First-principles data

Al(100) grown on Co2AlSi2(01-11), fit 4
functional: r2SCAN+rVV10
separation work: 2.53 J/m2
d_min (film–substrate): 2.33 Å
contact potential difference Φ(film) − Φ(substrate): -0.245 eV

TiSb2(110) grown on WC(10-10)
functional: r2SCAN+rVV10
separation work: 3.06 J/m2
d_min (film–substrate): 2.08 Å
contact potential difference Φ(film) − Φ(substrate): -0.678 eV